DFT results

reaction RuO(hfac)* → Ru(hfac)* + O* on Ru(0001), hfac: hexafluoroacetylacetonate
functional: RPBE//rev-vdW-DF2
activation barrier from the adsorbed reactant: 0.50 eV

the reaction MoF6* → MoF5* + F* on Mo(111)
functional: rev-vdW-DF2
remark: this method missed its lab check; the saddle is mainly another motion than the bond's breaking
activation barrier from the adsorbed reactant: 0.08 eV
energy of the transition state relative to the gas-phase reactant: -3.17 eV